Computed values

Y3Ni8Cu [R3m] | r²SCAN | mean Bader basin volume V_Bader of Y: 13.9 Å³ | mean Bader basin volume V_Bader of Ni: 14.2 Å³ | mean Bader basin volume V_Bader of Cu: 14.7 Å³